Computed values

WNb2SrSe6 (P-6) | r2SCAN+rVV10 with independent particles and r2SCAN+rVV10's gap | electronic permittivity by independent particles 11.20 | spread of the onset of absorption between polarisations 0.64 eV
MnNiTl2O6 (R3) | r2SCAN+U | volume 12 Å³ per atom
Bi3LaS6 (P21/c) | r2SCAN+rVV10 (remark: without LO-TO splitting) | highest zone-center phonon 305 cm⁻¹
Cu3Ni(OH)6Cl2 (R-3m) | r²SCAN (remark: the magnetic order is undecided) | magnetic moment 0.3 μB per atom
TaTiH4 (P3m1) | r²SCAN | magnetic moment 0.0 μB per atom
NiHf5Sb3 (P63/mcm) | PBEsol, Reuss's bound at 300 K | Reuss bulk modulus at 300 K by PBEsol 128.8 GPa
Al2LuSi2 (P-3m1) | r²SCAN | magnetic moment 0.0 μB per atom
cubic Mg2Ge | HSE06 (remark: without LO-TO splitting) | highest zone-center phonon 259 cm⁻¹